Calculated properties

Within HSE06, a P vacancy with added F near the interface of Al2O3 on In-terminated InP(001) (2.0 Å into the InP from interface 1, the upper cation-terminated (001) face of InP against Al2O3) (remark: one site in one model; its depth differs with its charge; this method missed its lab check) is found to have an isotropic P-31 hyperfine coupling of the atom with the most spin (charge state +1) of 163.5 MHz.